First-principles data

K3As (space group Fm-3m) / GW (G₀W₀@PBEsol) / theoretical band gap 1.37 eV
PtSSe, two-dimensional structure / DFT (PBE) / theoretical smallest direct gap 1.581 eV
Hf2Sn2SeS7 (space group P1), +1% biaxial strain parallel to (001) / DFT (PBEsol) / energy relative to the unstrained cell 1.621 meV/atom / mean in-plane stress, positive in tension 1.342 GPa
RbPb2PBr2 (space group P-6m2), +2% biaxial strain in the (0001) plane, other dimensions held / PET-MAD-S 1.6 (machine-learned potential) (remark: without LO-TO splitting) / top optical phonon 212 cm⁻¹
Cd2SnGeO6 (space group R3) / r2SCAN meta-GGA / theoretical band gap 1.64 eV
GaAl2Sb3 (space group P3m1) / DFT (PBE) / volume 30.3 Å³ per atom
AlBAs2 (space group Cm) / DFT-LDA / volume 18.6 Å³ per atom
RuCo2Cu (space group Imm2), uniaxial strain ε = -4.5% along [010] / DFT-LDA / density of states within about 0.2 eV of the Fermi level 1.408 states/eV per atom / mean Fermi velocity 1.975 10⁵ m/s / spin polarisation near the Fermi level -6.52 % / largest spin moment on one atom 0.985 μB